First-principles data

Formula & Symmetry & Functional & E$_f$ [eV per atom] & measured \\
\hline
Sc$_2$Tc$_3$Si & P6$_3$/mmc & r²SCAN & -0.52 & - \\
Ca2ThO4 & Cmcm & r²SCAN+rVV10 & -3.53 & - \\
MgV$_4$O$_5$ & R3m & r²SCAN+U & -2.27 & - \\
TlCuCoWO6 & P1 & r²SCAN+U & -1.43 & - \\
NaCl-type gadolinium monosulfide & - & GGA-PBE & -2.10 & formation enthalpy -440 kJ/mol (298 K, solution calorimetry) \\
Gd4N2S3 & C2/m & r²SCAN & -2.16 & - \\
KLiMn$_2$O$_5$ & P1 & r²SCAN+U & -2.00 & - \\
Cr$_3$B & Pm$\bar{3}$n & r²SCAN & 0.06 & - \\